{"formula": "V5C2", "sg": "C2/c", "xc": "r2SCAN meta-GGA", "density ρ [g/cm3]": 6.25, "energy relative to competing phases [meV atom⁻¹]": 42, "crystal binding energy relative to isolated atoms [eV/atom]": 5.96, "N(E_F) [per eV per atom]": 0.39}
{"formula": "Ba3PdIn2", "sg": "Pnma", "case": "(001) surface", "xc": "r2SCAN meta-GGA", "E_surf [J m⁻²]": 0.45}